DFT results

crystal; space group; case; theory; remark; result; experimental value
V2Ru; I4/mmm, #139; -; HSE03; -; mean density of states in a window of roughly ±0.4 eV centred on E_F 0.610 states/eV per atom; -
Ca2Pd6Si; R-3m; (0001) surface, 5.0 Å film; PBEsol; -; "average distance from each atom to its closest neighbor 2.466 angstrom; distance between the top and bottom atomic planes of the slab 2.943 angstrom; shortest interatomic contact 2.316 angstrom"; -
plutonium; Fddd, #70; (010)-oriented surface, 12.4 Å film; PBEsol; -; work function φ 3.3 eV; -
VFe2Pd6; Fmmm, #69; -; r²SCAN; doubtful; net magnetization 0.6 Bohr magnetons per atom; -
molybdenum hemicarbide; P-31m, #162; molybdenum-site gold, 1 in 18; optB88-vdW; doubtful: it includes the strain energy of another functional's geometry; substitutional energy 2.3 eV; -
Co3PdNi2; P-6m2; (11-20) surface, 6.3 Å film; r²SCAN; -; "average distance from each atom to its closest neighbor 2.407 angstrom; distance between the top and bottom atomic planes of the slab 5.714 angstrom; shortest interatomic contact 2.341 angstrom"; -
CaSnSe2; P4/mmm, #123; -; HSE06; doubtful; mixing enthalpy with respect to Fm-3m SnSe and Fm-3m CaSe 0.757 meV per atom; -
ZrTi5C6; P-3m1; neutral Ti vacancy (site 2 of 3), 48-atom cell; r²SCAN+rVV10; doubtful: the cell's symmetry or starting geometry may have kept it from a lower structure; mean density of states in a window of roughly ±0.4 eV centred on E_F 0.226 states/eV per atom; -
MgRuNiGa; F-43m, #216; neutral nickel antisite on the magnesium site, 32-atom cell, from the pure elements; LDA; doubtful: it includes the strain energy of another functional's geometry; defect formation enthalpy ΔH_f 0.6 eV; -
WMoCr; -; (100) film, about 9 Å thick (on the ordered crystal's own axes), with Fe for the outermost Cr; PBEsol; -; net magnetization 0.1 Bohr magnetons per atom; -
SnSi13; I-4m2, #119; neutral silicon interstitial, 28-atom cell, Sn-rich; HSE06; doubtful: it includes the strain energy of another functional's geometry; defect formation enthalpy ΔH_f 3.7 eV; -
zinc-blende beryllium polonide; F-43m, #216; (110)-oriented surface, 8.2 Å film; HSE06; -; calculated direct gap E_g,dir 2.671 eV; -
MgRuIrSn; F-43m, #216; (110)-oriented surface, 8.9 Å film; LDA; -; mean density of states in a window of roughly ±0.2 eV centred on E_F 0.761 states/eV per atom; -
Pb4CdTe5; -; (100)-oriented film, about 8 Å thick ({322} on the underlying cubic axes); PBEsol+D3(BJ); -; calculated direct gap E_g,dir 0.540 eV; -
Al4N3P; Pm, #6; -; SevenNet-l3i5 (machine-learned potential); -; bulk modulus 153 GPa; -
ordered Si0.5Ge0.5; P6_3mc, #186; neutral missing germanium atom (site 1 of 3), 36-atom cell; LDA; doubtful; "total spin magnetic moment of the cell 0.482 μ_B; highest spin magnetic moment among all atomic sites 0.079 μ_B"; -
TaRu3; Pm-3m, #221; -; r²SCAN; -; average volume per atom 15 Å³/atom; -
USOCl2; R3m, #160; -; rVV10; doubtful: the cell and its end members may not have kept one structure; mixing enthalpy with respect to R-3m UO2Cl2 and R-3m US2Cl2 18.23 meV per atom; -
Ta2W4CN5; P3m1, #156; neutral missing nitrogen atom (site 5 of 5), 48-atom cell, from the pure elements; PBEsol; -; defect formation enthalpy ΔH_f 3.6 eV; -
In3BiTe4; Pmmn; Pb substituting for In (site 2 of 2), 1 in 12; HISS; -; mean density of states in a window of roughly ±0.4 eV centred on E_F 0.376 states/eV per atom; -
scheelite-type zirconium orthogermanate; -; zirconium-site bismuth, 1 in 8; r²SCAN; -; "a-axis lattice constant 4.888 angstrom; c-axis lattice parameter 10.69 angstrom; average distance from the dopant site to its 8 nearest neighbors 2.314 angstrom; lattice volume change on a per-atom basis 1.537 %"; -
BaOsCoO6; P312, #149; neutral fluorine interstitial defect, 27-atom cell; r²SCAN; -; maximum displacement of a host atom from its unrelaxed position 0.431 angstrom; -
YbHg; Pm-3m; -; r²SCAN; -; "a-axis lattice constant 3.702 angstrom; density 12.23 g cm⁻³; average distance from each atom to its closest neighbor 3.206 angstrom; shortest interatomic contact 3.206 angstrom"; a = 3.731 Å (CsCl type)
LiZnPO4; I-4; (100) surface, 11.8 Å film; SCAN; doubtful: it includes the strain energy of another functional's geometry; specific surface energy 0.7 J/m^2; -